DFT results

* octafluorocyclobutane adsorbed on amorphous Al2O3 with 7.2 OH per nm², coverage 0.90 per nm², intact: rev-vdW-DF2//r2SCAN+rVV10 (remark: not checked against measurements; one small patch, and a learned potential made the glass; the surface is metastable, as it has a lower form; a bond of the surface opens) adsorption energy (negative if bound) -0.54 eV
* AlMe2Cl adsorbed on bare monoclinic HfO2(001), molecularly adsorbed at 0.95 per nm²: HSE06-D3//r2SCAN+rVV10 (remark: not checked against measurements; counts from the monomer, though the vapour can be largely dimers; the surface is metastable, as it has a lower form; a bond of the surface opens) adsorption energy (negative if bound) -3.56 eV